First-principles data

1. CGe8Si3 (P3m1): HSE06 density of states within about 0.4 eV of the Fermi level 0.051 states/eV per atom